crystal  case  theory  remark  mean bond distance around Ta [Å]  minimum Ta bond distance d_min [Å]  effective number of nearest neighbors around Ta  maximum tantalum offset with respect to its site in the ideal structure [Å]  maximum oxygen offset with respect to its site in the ideal structure [Å]
perovskite BaTiO3 with 2 Na for Ba and 2 Ta for Ti in 8 formula units  one quasi-random cell, stress-free, space group Cm  r2SCAN+rVV10  not checked against measurements  1.986  1.957  6  0.07  0.05